Calculated properties

With rev-vdW-DF2, we obtain for a lithium-on-copper substitution in L12 PdCu3 (#221) (8.33% Li doping) a N(E) within ~0.4 eV of E_F of 0.339 states/eV per atom.

Calculations on Mg5NiZn4 (P4/mmm) with PET-OMat-S (machine-learned potential) yield a bulk modulus B_0 of 55 GPa.